## monoclinic Ga$_{2}$AlRb$_{3}$O$_{6}$ (space group C2/m, monoclinic)
r2SCAN meta-GGA results
V/N: 13 Å3/atom